{"formula": "Zn_4 on clean Ti-terminated TiN(111)", "case": "unreacted with the surface", "xc": "PBEsol", "remark": "the same calculation in r2SCAN+rVV10 missed its lab check; a larger cell may hold a lower, longer shape; the program warned about an electronic state; the slab's magnetism may be an artefact", "energy of the heaped or upright form less the flat-lying form [eV]": 1.02}